Computed values

Crystal, Symmetry, Case, Method, Remark, Arrhenius activation energy of the basal-plane mass-transport diffusion coefficient of complete formula units (not a tracer coefficient) at 300 °C [eV], Common logarithm of the basal-plane net-transport diffusivity (not the tracer value) of whole formula units in cm²/s at 100 °C, Common logarithm of the basal-plane net-transport diffusivity (not the tracer value) of whole formula units in cm²/s at 300 °C, Common logarithm of the basal-plane net-transport diffusivity (not the tracer value) of whole formula units in cm²/s at 400 °C
Al3Hf, "I4/mmm, tetragonal", "tetragonal D0_22, Hf excess of 0.2 at.%", PBEsol + transition-state theory with r2SCAN vibrations, the same calculation in r2SCAN missed its lab check on diffusion in compounds; a lower path may exist, 2.84, -41.9, -28.6, -24.8